Computed values

HfZr (P-6m2), (11-20) surface, 6.3 Å film by GGA-PBE (remark: doubtful) => density of states within about 0.2 eV of the Fermi energy 1.050 states/eV per atom